Calculated properties

Task: estimate the DD-RSH-CAM result for P replacing Mg in magnesium monoxide (remark: this charge state isn't settled).
Answer: nearest-neighbor P-O distance (charge state +3) 1.73 Å, off-center displacement of P (charge state +3) 0.00 Å, nearest-neighbor P-O distance (charge state +1) 1.67 Å and off-center displacement of P (charge state +1) 0.40 Å

Task: estimate the r2SCAN result for interstitial P in HfZrO4 [Cmmm].
Answer: nearest-neighbor P-O distance (charge state +5) 1.55 Å, nearest-neighbor P-O distance (charge state +3) 1.58 Å, nearest-neighbor P-O distance (charge state -1) 1.86 Å, nearest-neighbor P-Hf distance (charge state -3) 2.51 Å, nearest-neighbor P-Hf distance (charge state -4) 2.49 Å and nearest-neighbor P-Hf distance (charge state -5) 2.46 Å

Q: What does r2SCAN give for P replacing O in cubic cerium(IV) oxide?
A: The nearest-neighbor P-O distance (charge state +7) is 1.53 Å, the off-center displacement of P (charge state +7) is 1.61 Å, the nearest-neighbor P-O distance (charge state +5) is 1.59 Å, the off-center displacement of P (charge state +5) is 0.49 Å, the nearest-neighbor P-O distance (charge state +3) is 1.60 Å and the off-center displacement of P (charge state +3) is 0.59 Å.

Q: What does HSE06 give for P at an interstitial site in monoclinic hafnium dioxide?
A: The nearest-neighbor P-O distance (charge state +5) is 1.62 Å, the nearest-neighbor P-O distance (charge state +3) is 1.58 Å, the nearest-neighbor P-O distance (charge state +1) is 1.71 Å, the nearest-neighbor P-O distance (charge state -1) is 1.76 Å and the nearest-neighbor P-Hf distance (charge state -3) is 2.46 Å.

Q: What does r2SCAN give for P replacing Si in zircon-type hafnium(IV) silicate (remark: this charge state isn't settled)?
A: The nearest-neighbor P-O distance (charge state -3) is 1.69 Å and the off-center displacement of P (charge state -3) is 0.90 Å.

Task: estimate the HSE06 result for interstitial P in ferroelectric LiTaO3 [R3c].
Answer: nearest-neighbor P-O distance (charge state +5) 1.72 Å, nearest-neighbor P-O distance (charge state +3) 1.66 Å, nearest-neighbor P-O distance (charge state -1) 1.77 Å and nearest-neighbor P-Li distance (charge state -3) 2.26 Å

Task: estimate the DD-RSH-CAM result for P at an interstitial site in ferroelectric orthorhombic zirconium oxide (remark: this charge state isn't settled).
Answer: nearest-neighbor P-O distance (charge state +5) 1.67 Å, nearest-neighbor P-O distance (charge state +3) 1.56 Å and nearest-neighbor P-O distance (charge state +1) 1.63 Å

Task: estimate the DD-RSH-CAM result for P on Sr's site in cubic SrTiO3 [Pm-3m] (remark: this charge state isn't settled).
Answer: nearest-neighbor P-O distance (charge state +3) 1.49 Å, off-center displacement of P (charge state +3) 1.12 Å, nearest-neighbor P-O distance (charge state +1) 1.64 Å and off-center displacement of P (charge state +1) 1.04 Å

Q: What does DD-RSH-CAM give for P at an interstitial site in tetragonal lead titanium oxide?
A: The nearest-neighbor P-O distance (charge state +5) is 1.61 Å, the nearest-neighbor P-O distance (charge state +3) is 1.67 Å, the nearest-neighbor P-O distance (charge state +2) is 1.67 Å and the nearest-neighbor P-O distance (charge state -1) is 1.63 Å.

Q: What does r2SCAN give for P on F's site in rhombohedral YOF [R-3m]?
A: The nearest-neighbor P-O distance (charge state +6) is 1.53 Å, the off-center displacement of P (charge state +6) is 1.75 Å, the nearest-neighbor P-O distance (charge state +4) is 1.61 Å, the off-center displacement of P (charge state +4) is 0.51 Å, the nearest-neighbor P-O distance (charge state +2) is 1.69 Å and the off-center displacement of P (charge state +2) is 0.44 Å.